Simulation summary

formula, system, method, remark, ionization potential [eV]
TaReS2Se2, sheet, GGA-PBEsol, -, 5.46
Bi2Sb2STe5, freestanding sheet, PBEsol+D3(BJ), doubtful, 5.24
InSbSTe2, freestanding sheet, GGA-PBE, doubtful, 6.20
PtSe2, "freestanding sheet, +4% uniaxial strain in its plane, at right angles to a shortest lattice vector", HSE06@PBE, -, 5.98
MoSeTe, "freestanding sheet, +2% biaxial strain in its plane", r²SCAN, doubtful, 5.76
Bi2BrICl4, "freestanding sheet, +1% biaxial strain in its plane", HSE06@PBE, doubtful, 7.84
Hf3TiS8, "freestanding sheet, +2% biaxial strain in its plane", GGA-PBEsol, -, 6.30
PtZrTiS6, "freestanding sheet, +1.5% biaxial strain in its plane", PBE+SOC, -, 6.25
PbMnCl2I2, "freestanding sheet, +4.8% biaxial strain in its plane", revPBE, -, 5.88
GeF4, freestanding sheet, DFT-LDA, -, 10.98
Sb2SeTe2, sheet, r²SCAN, -, 5.18
ZrSnS4, "freestanding sheet, +2% uniaxial strain in its plane, at right angles to a shortest lattice vector", GGA-PBE, -, 6.56
PbSe, "freestanding sheet, on the lattice of SnSe", HSE03, -, 4.27
W2MoS4Se2, "freestanding sheet, -1.5% biaxial strain in its plane", GGA-PBEsol, doubtful, 5.81
AuCuO4Br2, freestanding sheet, LDA+U, -, 6.88
HfSe2, freestanding sheet, GGA-PBEsol, -, 5.61
Bi2Se3, sheet, r²SCAN, -, 5.83
BiOI, "freestanding sheet, +1% uniaxial strain along a shortest lattice vector", LAK, -, 6.51
Hf3SSe5, freestanding sheet, GGA-PBE, -, 5.45
CdBr2, freestanding sheet, GGA-PBE, -, 7.29
MoTe2, freestanding sheet, SCAN, -, 4.99
Sb4SeTe5, freestanding sheet, PBE0@PBE, -, 5.49
ZrSSe, "freestanding sheet, +2% biaxial strain in its plane", GGA-PBEsol, doubtful, 5.89
GeSb2Te4, "freestanding sheet, +3% biaxial strain in its plane", MS2, doubtful, 5.39
TaReS4, sheet, GGA-PBE, -, 5.63
PbSnCl4, freestanding sheet, r²SCAN, -, 7.04
Bi4SeTe5, "freestanding sheet, -1% uniaxial strain along a shortest lattice vector", GGA-PBE, doubtful, 5.60
Ge2SSe, freestanding sheet, WC, -, 4.60
GeSb2S4, "freestanding sheet, -1% biaxial strain in its plane", DFT-LDA, doubtful, 6.14
W2MoS5Se, sheet, GGA-PBE, doubtful, 5.79
InS, "freestanding sheet, +1.6% uniaxial strain in its plane, at right angles to a shortest lattice vector", HSE, -, 6.84
Mg4I5Br3, freestanding sheet, HSE06@PBE, -, 7.13